DFT results

Q: What does r²SCAN give for La$_{2}$NbAsO$_{8}$ (I$\bar{4}$m2, no. 119) (remark: doubtful)?
A: The hole eff. mass (directional harmonic avg.) is 1.925 m0.

Task: estimate the TASK result for ordered ZnSe$_{0.5}$Te$_{0.5}$ (P3m1, no. 156).
Answer: hole eff. mass (directional harmonic avg.) 0.329 m0

Task: estimate the GGA-PBEsol result for NaIrSe$_{2}$ (R3m, no. 160).
Answer: hole eff. mass (directional harmonic avg.) 0.980 m0, Hill shear modulus 22.24 GPa, aggregate Young's modulus Y (VRH) 59.64 GPa, second-order elastic constant C$_{11}$ 137.9 GPa and second-order elastic constant C$_{12}$ 49.64 GPa

Q: What does r²SCAN give for LiTiNO (Pmmn, no. 59) (remark: doubtful)?
A: The hole eff. mass (directional harmonic avg.) is 0.374 m0.

Task: estimate the HSE result for ordered PbSe$_{0.8}$Te$_{0.2}$ (R$\bar{3}$m, no. 166) (remark: doubtful).
Answer: hole eff. mass (directional harmonic avg.) 0.133 m0

Task: estimate the PBEsol+D3(BJ) result for ordered Mg$_{0.5}$Hg$_{0.5}$S (R$\bar{3}$m, no. 166).
Answer: hole eff. mass (directional harmonic avg.) 1.015 m0, second-order elastic constant C$_{11}$ 58.25 GPa, second-order elastic constant C$_{12}$ 30.80 GPa, second-order elastic constant C$_{13}$ 36.95 GPa and second-order elastic constant C$_{33}$ 217.5 GPa

Task: estimate the AM05 result for Ag2MgGeTe4 (I-4) (remark: doubtful: the gap is so narrow that the bands may be inverted).
Answer: hole eff. mass (directional harmonic avg.) 0.098 m0

Q: What does r²SCAN give for YInSe3 (P21/m)?
A: The hole eff. mass (directional harmonic avg.) is 0.524 m0, the Hill shear modulus is 10.84 GPa, the aggregate Young's modulus Y (VRH) is 28.48 GPa, the ν$_{H}$ is 0.313 and the longitudinal wave velocity of the polycrystalline aggregate is 2.909 km/s.

Task: estimate the r²SCAN result for HgBiOSe (C2).
Answer: hole eff. mass (directional harmonic avg.) 0.854 m0

Q: What does r²SCAN give for Pb$_{3}$S$_{2}$Se (Immm, no. 71) (remark: doubtful)?
A: The hole eff. mass (directional harmonic avg.) is 0.143 m0.

Task: estimate the vdW-DF-C09 result for Sc2Hf2O5Se2 (I4/mmm).
Answer: hole eff. mass (directional harmonic avg.) 0.509 m0

Task: estimate the optB88-vdW result for H$_{2}$GaBr$_{5}$ (P1, no. 1).
Answer: hole eff. mass (directional harmonic avg.) 1.277 m0

Task: estimate the DFT-LDA result for CaMgSn$_{2}$O$_{6}$ (Imm2, no. 44) (remark: doubtful).
Answer: hole eff. mass (directional harmonic avg.) 1.784 m0

Q: What does DFT-LDA give for Cs$_{2}$NaNbSe$_{4}$ (I$\bar{4}$2m, no. 121)?
A: The hole eff. mass (directional harmonic avg.) is 0.995 m0, the Hill shear modulus is 6.39 GPa, the aggregate Young's modulus Y (VRH) is 17.36 GPa, the second-order elastic constant C$_{11}$ is 46.70 GPa and the second-order elastic constant C$_{12}$ is 8.09 GPa.

Task: estimate the GGA-PBEsol result for Y$_{2}$Si$_{3}$N$_{6}$ (C2/m, no. 12) (remark: doubtful).
Answer: hole eff. mass (directional harmonic avg.) 1.087 m0

Q: What does SCAN+rVV10 give for InGaSSe (C2/m, no. 12)?
A: The hole eff. mass (directional harmonic avg.) is 0.420 m0.

Q: What does r²SCAN give for MgZn$_{2}$P$_{2}$ (P$\bar{3}$m1, no. 164)?
A: The hole eff. mass (directional harmonic avg.) is 0.316 m0.

Task: estimate the WC result for NaScSTe (Cc, no. 9).
Answer: hole eff. mass (directional harmonic avg.) 0.537 m0

Q: What does r²SCAN give for NaLiZnPbSe4 (Pc)?
A: The hole eff. mass (directional harmonic avg.) is 0.518 m0.

Q: What does GGA-PBEsol give for Mg$_{2}$SnSiP$_{4}$ (I$\bar{4}$, no. 82)?
A: The hole eff. mass (directional harmonic avg.) is 0.426 m0, the Hill shear modulus is 29.03 GPa, the aggregate Young's modulus Y (VRH) is 76.22 GPa, the second-order elastic constant C$_{11}$ is 100.3 GPa and the second-order elastic constant C$_{12}$ is 51.65 GPa.

Task: estimate the r2SCAN+D3(BJ) result for CaMgSbI (R$\bar{3}$m, no. 166).
Answer: hole eff. mass (directional harmonic avg.) 0.454 m0

Q: What does mBEEF give for MgCdSi$_{2}$Sb$_{2}$As$_{2}$ (C2, no. 5)?
A: The hole eff. mass (directional harmonic avg.) is 0.232 m0 and the energy of mixing ΔE$_{mix}$ (reference states: MgCdSi$_{2}$As$_{4}$ and MgCdSi$_{2}$Sb$_{4}$, both in space group I$\bar{4}$) is 26.98 meV/atom.

Q: What does vdW-DF2 give for Mg$_{3}$CdZn$_{2}$Se$_{6}$ (P1, no. 1)?
A: The hole eff. mass (directional harmonic avg.) is 0.321 m0 and the energy of mixing ΔE$_{mix}$ (reference states: Mg$_{2}$ZnSe$_{3}$ and Cd$_{2}$ZnSe$_{3}$, both in space group Cc) is 1.410 meV/atom.

Task: estimate the r²SCAN result for Cd2SePo (I-42d).
Answer: hole eff. mass (directional harmonic avg.) 0.084 m0 and highest zone-center phonon frequency of the computed cell 174.9 cm-1